## BaGeAs2O8 (C2/m), -0.8% biaxial strain in the (001) plane
HSE06 results
calculated energy gap: 5.06 eV

## ZrTi5AlSb2 (Amm2, No. 38)
PET-OMAD-S (machine-learned potential) results
cell volume per atom: 18.5 Å³ per atom

## Sb2STe2 (Cm), at 3 GPa
LDA results
cell volume per atom: 25.9 Å³ per atom

## Ca2CrP3 (P-1, No. 2), -3% biaxial strain in the (001) plane
r²SCAN results
cell volume per atom: 19.6 Å³ per atom

## Hf2WV2Se10 (P-3m1, No. 164)
LDA results
magnetic moment: 0.09 μB per atom

## MgTa2Pt4Zn (R-3m, No. 166), on the lattice of MgHf2Pt4Zn
r²SCAN results
average nearest-neighbor distance: 2.663 Å
mean Ta-site bond distance (CN = 8): 2.788 Å

## Hg2Cd2STe3 (Pmmm, No. 47)
MS2 results
remark: doubtful: it includes the strain energy of another functional's geometry
enthalpy of formation: -0.18 eV atom⁻¹

## Pt2NiRu3 (R3m, No. 160)
optB86b-vdW results
average DOS within approximately ±0.2 eV of the Fermi level: 1.224 states/eV per atom